DFT results

BePd2 (space group I4/mmm) ((110) top surface, current along [1-10], single crystal with fully diffuse surfaces) was studied in r2SCAN + a Boltzmann size-effect model (remark: not checked against measurements; its bulk resistivity comes from a calculation that missed its lab check), where its electrical resistivity as a 5 nm thin film at 295 K equals 11.1 μΩ cm, its electrical resistivity as a 10 nm thin film at 295 K equals 7.70 μΩ cm and its electrical resistivity as a 20 nm thin film at 295 K equals 5.61 μΩ cm.

Within RPBE + transition-state theory with r2SCAN vibrations, Al2Y (space group Fd-3m) (0.2 at.% excess Al) (remark: the same calculation in r2SCAN missed its lab check on diffusion in compounds; a lower path may exist) is found to have a diffusion activation energy Q of Y for net transport, not tracer diffusion, at 300 °C of 1.10 eV, a base-10 logarithm of the net-transport diffusion coefficient of yttrium, as distinct from its tracer value, in cm²/s at 100 °C of -19.7, a base-10 logarithm of the net-transport diffusion coefficient of yttrium, as distinct from its tracer value, in cm²/s at 300 °C of -14.6 and a base-10 logarithm of the net-transport diffusion coefficient of yttrium, as distinct from its tracer value, in cm²/s at 400 °C of -13.1.